Calculations on Zr2AuS4 in Fd-3m, no. 227 with r²SCAN yield an EFG Vzz (Au) of 0.00 ×10²¹ V/m², an EFG Vzz (Zr) of 0.56 ×10²¹ V/m², a η of the EFG at Zr of 0.00, a magnitude of e²qQ/h at the Zr site of 2.37 MHz, a maximum zirconium nuclear quadrupole resonance (NQR) frequency of 0.711 MHz and an EFG Vzz (S) of 4.68 ×10²¹ V/m².
With r2SCAN+U, we obtain for K2AgFeF6 in Fm-3m an EFG Vzz (K) of 0.00 ×10²¹ V/m², an EFG Vzz (Ag) of 0.16 ×10²¹ V/m², a η of the EFG at Ag of 0.00, an EFG Vzz (Fe) of -0.018 ×10²¹ V/m², a η of the EFG at Fe of 0.00 and an EFG Vzz (F) of 7.55 ×10²¹ V/m².
Calculations on Al5CoTa in P4/mmm, no. 123 with r²SCAN yield an EFG Vzz (Ta) of -10.3 ×10²¹ V/m², a η of the EFG at Ta of 0.00, a magnitude of e²qQ/h at the Ta site of 787 MHz, a maximum tantalum nuclear quadrupole resonance (NQR) frequency of 169 MHz, an EFG Vzz (Co) of 2.94 ×10²¹ V/m² and a η of the EFG at Co of 0.00.
Calculations on AlNi2La2 in P4/mbm, no. 127 with r²SCAN yield an EFG Vzz (La) of 7.96 ×10²¹ V/m², a η of the EFG at La of 0.61, a magnitude of e²qQ/h at the La site of 39.6 MHz, a maximum lanthanum nuclear quadrupole resonance (NQR) frequency of 8.16 MHz, an EFG Vzz (Ni) of 6.24 ×10²¹ V/m² and a η of the EFG at Ni of 0.27.
With r²SCAN, we obtain for Co2FeTa2Ti5 in P4/mbm, no. 127 an EFG Vzz (Co) of 7.50 ×10²¹ V/m², a η of the EFG at Co of 0.13, a magnitude of e²qQ/h at the Co site of 76.1 MHz and a maximum cobalt nuclear quadrupole resonance (NQR) frequency of 16.3 MHz.
With r²SCAN, we obtain for Mg3In2Sn3 in C2 an EFG Vzz (In) of -7.11 ×10²¹ V/m², a η of the EFG at In of 0.48, a magnitude of e²qQ/h at the In site of 133 MHz and a maximum indium nuclear quadrupole resonance (NQR) frequency of 21.7 MHz.
With r²SCAN, we obtain for CeS2H2Cl in P21/m, no. 11 an EFG Vzz (Cl) of -3.74 ×10²¹ V/m², a η of the EFG at Cl of 0.58, a magnitude of e²qQ/h at the Cl site of 7.39 MHz and a maximum chlorine nuclear quadrupole resonance (NQR) frequency of 3.90 MHz.
With r²SCAN, we obtain for Co5V2Ta in I4/mmm, no. 139 an EFG Vzz (Ta) of -10.2 ×10²¹ V/m², a η of the EFG at Ta of 0.00, a magnitude of e²qQ/h at the Ta site of 781 MHz, a maximum tantalum nuclear quadrupole resonance (NQR) frequency of 167 MHz, an EFG Vzz (V) of 1.08 ×10²¹ V/m² and a η of the EFG at V of 0.00.
Calculations on La2ScAu3Ga4 in P-4m2 with r²SCAN yield an EFG Vzz (La) of 8.95 ×10²¹ V/m², a η of the EFG at La of 0.73, a magnitude of e²qQ/h at the La site of 44.6 MHz, a maximum lanthanum nuclear quadrupole resonance (NQR) frequency of 9.02 MHz, an EFG Vzz (Sc) of -0.83 ×10²¹ V/m² and a η of the EFG at Sc of 0.00.
With r2SCAN+U, we obtain for Ru2CoBa3O9 in Cmcm, no. 63 an EFG Vzz (Co) of 8.32 ×10²¹ V/m², a η of the EFG at Co of 0.92, a magnitude of e²qQ/h at the Co site of 84.5 MHz, a maximum cobalt nuclear quadrupole resonance (NQR) frequency of 16.5 MHz, an EFG Vzz (Ru) of -0.91 ×10²¹ V/m² and a η of the EFG at Ru of 0.31.
With r2SCAN+rVV10, we obtain for Ac3CeCs4S8 in R-3m, no. 166 an EFG Vzz (Ac) of 16.9 ×10²¹ V/m² and a η of the EFG at Ac of 0.22.
With r2SCAN+U+rVV10, we obtain for FeCl3F4 in P-1 an EFG Vzz (Fe) of 2.07 ×10²¹ V/m² and a η of the EFG at Fe of 0.71.